Calculated properties

compound  method  remark  refractive index (1550 nm)
amorphous Ge22Ag15S63  r2SCAN with HSE06's shift  a learned potential made the glass  2.398
amorphous As30Ge20Te50  r2SCAN with HSE06's shift  a learned potential made the glass  4.196
amorphous Se75S20As5  r2SCAN with HSE06's shift  a learned potential made the glass  2.576
amorphous Ge38Sb9Te53  r2SCAN with HSE06's shift  a learned potential made the glass  4.865
amorphous Te32Sb26Ge24Si18  r2SCAN with HSE06's shift  a learned potential made the glass  4.523
amorphous Ge42Se32Ga26  r2SCAN with HSE06's shift  a learned potential made the glass  3.939
amorphous S50Sb33Se10Ge7  r2SCAN with HSE06's shift  a learned potential made the glass  2.767
amorphous Si0.5Te0.5  r2SCAN with HSE06's shift  a learned potential made the glass  3.179
amorphous Ge50Te30Sn15Sb5  r2SCAN with HSE06's shift  a learned potential made the glass  5.147
amorphous Ge33Te49S18  r2SCAN with HSE06's shift  a learned potential made the glass  3.754
amorphous Ge43Te27Se24Si6  r2SCAN with HSE06's shift  a learned potential made the glass  3.947
amorphous Se40Te35Ge25  r2SCAN with HSE06's shift  a learned potential made the glass  3.052
amorphous Ge50S45Se5  r2SCAN with HSE06's shift  a learned potential made the glass  3.225
amorphous Sb28Ge10Se52S10  r2SCAN with HSE06's shift  a learned potential made the glass  2.852
amorphous As22Te49S29  r2SCAN with HSE06's shift  a learned potential made the glass  3.801
amorphous P12Ge9Te41S38  r2SCAN with HSE06's shift  a learned potential made the glass  3.402
amorphous Te88Si12  r2SCAN with HSE06's shift  a learned potential made the glass  4.280
amorphous Sb20Ge18Se62  r2SCAN with HSE06's shift  a learned potential made the glass  2.872
amorphous Sb41Te27As20S12  r2SCAN with HSE06's shift  a learned potential made the glass  4.975
amorphous Se68S27As5  r2SCAN with HSE06's shift  a learned potential made the glass  2.476
amorphous Sb28Si10Se57S5  r2SCAN with HSE06's shift  a learned potential made the glass  2.784
amorphous As30Ge20Te40Se10  r2SCAN with HSE06's shift  a learned potential made the glass  3.943
amorphous S85Se10P5  r2SCAN with HSE06's shift  a learned potential made the glass  2.130
amorphous Se45Sb29Te15Ge11  r2SCAN with HSE06's shift  a learned potential made the glass  3.398
amorphous Te58Sb35Ge7  r2SCAN with HSE06's shift  a learned potential made the glass  5.001
amorphous Te58As42  r2SCAN with HSE06's shift  a learned potential made the glass  4.559
amorphous As50Se42P8  r2SCAN with HSE06's shift  a learned potential made the glass  3.161
amorphous Ge19Te72S9  r2SCAN with HSE06's shift  a learned potential made the glass  4.130
amorphous Se62S23Si15  r2SCAN with HSE06's shift  a learned potential made the glass  2.271
amorphous Se50Te44Ag6  r2SCAN with HSE06's shift  a learned potential made the glass  4.334
amorphous Ge0.5S0.5  r2SCAN with HSE06's shift  a learned potential made the glass  3.261
amorphous Ge37Sb33Se30  r2SCAN with HSE06's shift  a learned potential made the glass  4.793